First-principles data

A neutral Sn-on-Nb antisite (SnNb) in full-Heusler NbNi$_2$Sn (32-atom supercell) was studied in AM05 (remark: doubtful), where its average DOS within approximately ±0.4 eV of the Fermi level equals 0.665 states/eV per atom. Within r2SCAN, Y-site Sc (ScY) (next to 12 Ir, 1 Y and 3 Zr) in monoclinic Y$_3$ZrIr$_8$ intermetallic (space group Cm, no. 8) (substituted fraction x = 1/9) is found to have an average DOS within approximately ±0.4 eV of the Fermi level of 0.692 states/eV per atom. Pt-site Al (AlPt) in trigonal NbSnPtS$_6$ (niobium tin platinum sulfide) (space group P3m1, no. 156) (substituted fraction x = 1/4) was studied in HSE06, where its average DOS within approximately ±0.4 eV of the Fermi level equals 0.340 states/eV per atom. Within PBEsol, a neutral Pt-on-Cu antisite (PtCu) in tetragonal YPt$_2$Cu$_2$ intermetallic (space group I4/mmm, no. 139) (25-atom supercell) is found to have an average DOS within approximately ±0.4 eV of the Fermi level of 0.356 states/eV per atom.